Calculated properties

When ordered Si0.5Ge0.5 [Ama2, orthorhombic] (-2% uniaxial strain along [010]) is calculated with DFT-PBEsol, the longest Si bond length in the first coordination shell is 2.419 Å and the average lateral strain is 0.588 %.

When NbHf2TiSi4 [Pmmm, orthorhombic] (-0.8% biaxial strain in the (100) plane) is calculated with DFT-PBEsol, the longest Si bond length in the first coordination shell is 2.990 Å and the strain perpendicular to the (100) plane is 0.745 %.

When ordered Si0.5Sn0.5 [Cm, monoclinic] (+2% biaxial strain in the (001) plane) is calculated with DFT-PBEsol, the longest Si bond length in the first coordination shell is 3.288 Å and the strain perpendicular to the (001) plane is -2.704 %.

We ran DFT-PBEsol on Sn4Ge3Si5 [Cm] (at 8 GPa) and found that its longest Si bond length in the first coordination shell is 2.550 Å and its volume strain ε_V is -10.14 %.

We ran DFT-PBEsol on GeSi15 [Amm2] and found that its longest Si bond length in the first coordination shell is 2.399 Å.

We ran DFT-PBEsol on ScLuSi2O7 [C2, monoclinic] (-1.6% biaxial strain in the (010) plane) and found that its longest Si bond length in the first coordination shell is 1.640 Å and its strain perpendicular to the (010) plane is 1.797 %.

When ordered Sn0.5Si0.5O2 [P21/c, monoclinic] (at 7.5 GPa) is calculated with DFT-PBEsol, the longest Si bond length in the first coordination shell is 1.852 Å and the volume strain ε_V is -3.151 %.

We ran DFT-r2SCAN on Ge4Si3C [Cm] (-3.6% biaxial strain in the (001) plane) and found that its longest Si bond length in the first coordination shell is 2.387 Å and its strain perpendicular to the (001) plane is 2.398 %.

We ran DFT-PBEsol on PtCoNi2Si4 [Pm] (+0.8% uniaxial strain along [010]) and found that its longest Si bond length in the first coordination shell is 2.599 Å and its average lateral strain is -0.325 %.

When Si2GeO6 [C222, orthorhombic] (+2% biaxial strain in the (001) plane) is calculated with DFT-PBE, the longest Si bond length in the first coordination shell is 1.631 Å and the strain perpendicular to the (001) plane is -2.531 %.

We ran DFT-PBEsol on GeSiO4 [Cmmm] (-1.5% biaxial strain in the (001) plane) and found that its longest Si bond length in the first coordination shell is 1.803 Å and its strain perpendicular to the (001) plane is 0.915 %.

When NiSi [Pmmn, orthorhombic] (+1.2% uniaxial strain along [010]) is calculated with DFT-PBE, the longest Si bond length in the first coordination shell is 2.681 Å and the average lateral strain is -0.588 %.

When Ge2Si [C2/m, monoclinic] (+1% biaxial strain in the (001) plane) is calculated with DFT-PBEsol, the longest Si bond length in the first coordination shell is 2.425 Å and the strain perpendicular to the (001) plane is -0.620 %.

We ran DFT-PBEsol on ordered Ge0.4Si0.6 [C2/m, monoclinic] (-2.4% biaxial strain in the (001) plane) and found that its longest Si bond length in the first coordination shell is 2.393 Å and its strain perpendicular to the (001) plane is 1.768 %.

We ran DFT-r2SCAN on SnSi5Ge6 [Pm, monoclinic] (-1.6% uniaxial strain along [100]) and found that its longest Si bond length in the first coordination shell is 2.436 Å and its average lateral strain is 0.318 %.

We ran DFT-r2SCAN on TaTiSi4 [F222, orthorhombic] (-1% biaxial strain in the (010) plane) and found that its longest Si bond length in the first coordination shell is 3.242 Å and its strain perpendicular to the (010) plane is 0.295 %.